Computed values

Task: estimate the ωB97X-D3(BJ) result for the gas-phase metathesis reaction Pt(C5H7O2)2 + SiCl$_{4}$ ⟶ Pt(C5H7O2)Cl + SiCl$_{3}$OC(CH$_{3}$)(CHC(CH$_{3}$)(O)) (acac: acetylacetonate).
Answer: reaction entropy at 298 K and 1 bar 65.9 J/(mol K) and zero-point contribution to the reaction enthalpy -6.6 kJ/mol

Q: What does r²SCAN ΔSCF give for an O atom (neighbours Ga at 2.08 Å (which has 4 O), In at 2.09 Å (5 O), In at 2.19 Å (6 O), In at 2.31 Å (6 O); 2.68 Å from the defect) at an O vacancy holding one H (charge +1; as H on metal; the missing O was bonded to 2 In and 1 Ga; nearest metals Ga at 1.8 Å, In at 2.1 Å, In at 2.6 Å, In at 3.2 Å and In at 3.7 Å) in amorphous In-Ga-Zn oxide (In:Ga:Zn = 3:1:1) (remark: not checked against measurements; a learned potential made the glass; without the cell's charged background, about 0.2 eV higher per unit of positive charge)?
A: The core-level O 1s binding-energy shift (relative to its element's mean in the defect-free film) is 0.22 eV.